Simulation summary

When a Na_{Ti} center in Ti₂Ag in #139 (1/18 substitution) is calculated with vdW-DF-cx, the DOS within ~0.4 eV of EF is 0.802 states/eV per atom.
When Ga₂BAs₃ in #119 is calculated with MACE-MPA-0 (machine-learned potential), the V/N is 20 Å3/atom.
We ran DFT (r2SCAN) on a neutral V_{Cu} center in Sc₅Cu₂ in #15 (calculated in a cell of 28 atoms) and found that its DOS within ~0.4 eV of EF is 0.980 states/eV per atom.
We ran SCAN+rVV10 on the Pb₃CdS₂Se₂(112̄0) surface in #166 (8.3 Å thin film) (remark: doubtful: it includes the strain energy of another functional's geometry) and found that its surface energy per unit area is 0.4 J/m².